r2SCAN ΔSCF gives an In atom (with a share of the trapped electrons; neighbours O at 2.06, 2.13 and 2.15 Å; nearest metal In at 2.73 Å; 2.67 Å from the defect) at interstitial H (charge -1; as a hydroxyl; nearest metals Zn at 2.6 Å, In at 2.7 Å, Ga at 2.8 Å, Zn at 2.8 Å and In at 2.8 Å) in amorphous InGaZnO_x (In/Ga/Zn molar ratio 5/1/6) (remark: not checked against measurements; a learned potential made the glass; it may ionize in a larger cell; metals trap two of the electrons, and in HSE06 such forms are almost never as stable as charge +1; without the cell's charged background, about 0.2 eV higher per unit of positive charge) an In 3d core-level binding energy shift relative to the In average in the defect-free film of -0.46 eV.
r2SCAN+rVV10 predicts that a free-standing (-111) slab of monoclinic (P21/c) Hf0.5Zr0.5O2 with 5 cation layers (Hf/Zr/Hf/Zr plane sequence, 4 substitutional NH on O sites per side per 44 Å² cell) (remark: not checked against measurements) has an average cation Bader charge in cation layer 1 from the surface (averaged over both surfaces) of 2.56 e, an average cation Bader charge in cation layer 2 from the surface (averaged over both surfaces) of 2.63 e and an average cation Bader charge in cation layer 3 from the surface (averaged over both surfaces) of 2.66 e.
DFT (r2SCAN) predicts that carbon replacing oxygen neighboring magnesium replacing aluminum in α-Al2O3 (ground-state configuration in each charge state) (remark: its two charges lie on unlike sites or axes; not checked against measurements) has a (1+/0) charge transition level above the VBM of 2.33 eV, a linear pressure coefficient of ε(+1/0) − E_VBM of 5 meV/GPa and a pressure coefficient of the depth of the (+1/0) charge transition level below the conduction band edge of 44 meV/GPa.
rev-vdW-DF2//r2SCAN+rVV10 predicts that the reaction O-H* + Ti(OEt)4 → O-Ti(OEt)3* + EtOH (first ligand exchange) on hydroxylated (001) surface of anatase TiO2, bearing 4.7 terminal OH groups per square nanometre (1.28 nm² surface cell) (remark: not checked against measurements; other bonds change too; the path is probably at a poor site) has a reaction energy with both reactants and products at infinite separation of -0.78 eV and an energy cost of desorbing the gaseous product from the surface of 0.50 eV.
RPBE//rev-vdW-DF2 gives the CH3 adsorbate on Mo(110) precovered with acetylacetonate (acac) at an areal density of 2.3 nm⁻² (1.75 nm² cell, acac: acetylacetonate) (remark: the same calculation in rev-vdW-DF2 missed its lab check on clean surfaces; the layer has a lower arrangement that the search missed; the clean surface's cell may differ in width) a change in E_ads with respect to the pristine surface (positive = less strongly bound) of 0.26 eV.
hybrid DFT (HSE06) predicts that sodium replacing strontium neighboring scandium replacing titanium in tetragonal SrTiO3 (charge -1, spin 1/2, about C1 symmetry, nucleus: Na with 9 O at 2.52 to 2.89 Å, part of the defect, 2.74 Å from the atom with the most spin) (remark: this charge is never the stable one; some of the distortion may be the host's own; the isotropic part lacks core polarization) has a principal ²³Na hyperfine coupling constant (smallest in magnitude) of -3.09 MHz, an intermediate-magnitude principal value of the ²³Na hyperfine tensor of -5.16 MHz and a largest-magnitude principal value of the ²³Na hyperfine tensor of -5.32 MHz.
r2SCAN + T-matrix and Boltzmann transport predicts that iron replacing carbon in 3C-SiC (Q = +3 e, N_unpaired = 3, Fe shifted off the lattice site (quasi-interstitial with adjacent vacancy), free-carrier scattering omitted, N_defect = 1 x 10^20 cm^-3) (remark: this method missed its lab check on dopants that give free carriers; the defect's scattering is probably a little low; leaves out scattering by the defect's spin or reorientation; may not be converged in the phonon mesh) has a lattice contribution to thermal conductivity at 300 K including boundary scattering with L_b = 20 nm of 25.2 W/(m·K), a lattice contribution to thermal conductivity at 300 K including boundary scattering with L_b = 100 nm of 46.6 W/(m·K) and a lattice contribution to thermal conductivity at 300 K including boundary scattering with L_b = 1000 nm of 71.8 W/(m·K).
r2SCAN ΔSCF on HSE06 geometries predicts that an added F atom (bonded to 1 Si at 1.65 Å; 0.6 Å into the Si from the interface) at an N vacancy with added 2 F (charge +1; 0.2 Å into the Si from the interface) in a stack of Si3N4 on (001)-oriented Si (remark: atoms' shifts narrowly missed their lab check; one small model of the interface) has a F 1s BE (vs. Si VBM, calibrated to one measured peak) of 685.96 eV.